Formula & Space group & Case & Functional & Remark & Result \\
\hline
TiTa & P4/nmm & (001) surface, 6.4 Å film & PBEsol & - & surface energy per unit area 1.65 J/m^2 \\
Sr$_2$HfSnO$_6$ & I4/m & point defect In$_{\mathrm{Sn}}$, 1 out of 4 & r2SCAN & - & lattice parameter a 5.733 Å; c-axis length 8.265 Å; doped-site bond distance d$_{avg}$, averaged over the 6 nearest neighbours 2.125 Å; relative change in volume per atom 0.988 % \\
Nb$_5$Ru$_3$ & P4/mmm & neutral point defect Nb$_{\mathrm{Ru}}$ (site 2 of 2), in the ruthenium-rich limit, using a cell of 32 atoms & SevenNet-0 (machine-learned potential) & - & ΔE$_f$ 0.45 eV \\
MgVGe & P4/nmm & (100) surface, 7.6 Å film & r2SCAN & - & computed energy band gap 0.00 eV \\
reidite (ZrSiO$_4$) & - & point defect Sb$_{\mathrm{Si}}$, 1 out of 8 & PBEsol & - & net spin magnetization integrated over the cell 1 Bohr magnetons; maximum spin magnetic moment on a single atom 0.173 Bohr magnetons \\
BaTa$_6$O$_{16}$ & Amm2 & point defect Ru$_{\mathrm{Ta}}$ (site 4 of 4), doped with 16.7% ruthenium & optB86b-vdW & doubtful: the moment doesn't fit the electron count, so bands are partly filled on this k-mesh & net spin magnetization integrated over the cell 1.399 Bohr magnetons; maximum spin magnetic moment on a single atom 0.843 Bohr magnetons \\
Nb$_3$MnSe$_6$ & P6$_3$22 & point defect Ti$_{\mathrm{Nb}}$ (site 2 of 2), 1 out of 12 & HSE06 & doubtful: the average over energy may be far from the value at the Fermi level itself, and can even change the other way & electron spin polarization in an energy window around E$_F$ 52.46 % \\
Hf$_2$TiTaN & P4/mmm & - & r2SCAN+SOC & - & density of states within about 0.4 eV of the Fermi energy 0.644 states/eV per atom \\